Calculated properties

Calculations on an atomically thin sheet of OsLi2Cl6 in R-3 (2 layers) with r2SCAN yield a magnetic moment of 0.22 μB/atom.